formula  symmetry  method  real part of the refractive index for E ∥ a at 589 nm  n (E ∥ b, λ = 589 nm)  refractive index along the c axis at 589 nm
Ba3La2Cr2Ti3O15  No. 65  r2SCAN+U shifted to the HSE06 gap  2.36  2.38  2.33